Simulation summary

Within HSE12s, SnSiC (space group P-3m1) (on the lattice of GeSiC) (remark: without LO-TO splitting) is found to have a highest optical phonon frequency at Γ of 1031 1/cm.
Si$_{2}$CGe (space group Fmm2) (-2.4% uniaxial strain along [001], other dimensions held) was studied in MACE-MPA-0 (machine-learned potential), where its lowest optical-branch frequency at the BZ center (negative for an imaginary mode) equals 139.7 1/cm.